Compound  Case  Theory  Remark  E − E(AbbA BccB) [meV per unit cell]
parallel-stacked bilayer InSe halfway between the AbbA BccB and AbbA CaaC stackings  anion positions in capital letters, lowest atomic plane first  rev-vdW-DF2 in Quantum ESPRESSO on VASP's geometries  not checked against measurements; sensitive to the choice of valence shells  17.41